With r²SCAN, we obtain for Sn-doped Σ13 (510)[001] symmetric tilt grain boundary in bcc Mo (substitutional at the most open Mo site, one solute per 0.76 nm²) (remark: this method missed its lab check) a segregation energy from substitutional solution in bulk molybdenum (negative when the solute is bound) of -1.19 eV.
Calculations on C on Se's site in free-standing monolayer GeSe (puckered) with r²SCAN+rVV10 (remark: the carrier is lower when delocalised; such values missed their lab check) yield a (+1/0) charge transition level above the VBM of -0.68 eV, a (+1/0) charge transition level below the CBM of 2.29 eV and a position of the +1/0 defect transition level relative to E_vac of -5.67 eV.
Calculations on the gas-phase dissociative electron attachment e⁻ + Hf(GeH3)Cl3 → HfCl3 + GeH3⁻ with PBE0-D3(BJ)//ωB97X-D3(BJ) (remark: not checked against measurements) yield a 0 K thermochemical limit for the reaction of 1.05 eV.
Calculations on a silicon-vacancy complex (VW–SiW) in W in Im-3m (lowest-energy structure on the migration pathway) with r²SCAN (remark: the same calculation in PBEsol missed its lab check) yield a minimum principal component of the elastic dipole tensor (positive = expansive) of -18.4 eV, an intermediate eigenvalue of the elastic dipole tensor (positive for lattice expansion) of -16.3 eV and a largest principal value of the elastic dipole tensor (positive for lattice expansion) of -16.3 eV.